Cu2InGaO4 (Pmma), +1.5% uniaxial strain along [001]
functional: PBE
atomic volume: 13.0 Å^3/atom